Computed values

Task: estimate the HSE result for a (0 1 0)-oriented AlRu3Sc2 surface (Cmmm, No. 65) (6.6 Å film) (remark: doubtful: it includes the strain energy of another functional's geometry).
Answer: surface energy 2.1 J/m²

Q: What does r²SCAN give for a (1 0 0)-oriented RuSbP surface (Pmn21, No. 31) (12.1 Å film) (remark: doubtful: it includes the strain energy of another functional's geometry)?
A: The surface energy is 1.4 J/m².

Task: estimate the MACE-MPA-0 (machine-learned potential) result for the (110) surface of B2 RhGa (Pm-3m) (4.2 Å film).
Answer: surface energy 1.3 J/m²

Task: estimate the SG4 result for the (100) surface of PbSn4Se5 (C2/m) (12.2 Å film) (remark: doubtful: it includes the strain energy of another functional's geometry).
Answer: surface energy 0.3 J/m²